First-principles data

compound; space group; system; functional; result
orthorhombic WTiO4; Pmc21; nitrogen substituting for oxygen (N_O) (next to 2 W), 1/16 substitution; r2SCAN; density of states within about 0.4 eV of the Fermi level 0.349 states/eV per atom
InBi2Te4; R-3m; sheet, 1 layer; rVV10; cleavage energy 0.48 J/m2
ZrTaC2; R-3m; -; r2SCAN; "lattice constant a 3.236 Å; lattice constant c 31.79 Å"
cubic MgScZnIn; F-43m; -; r²SCAN+SOC; density of states within about 0.4 eV of the Fermi level 0.376 states/eV per atom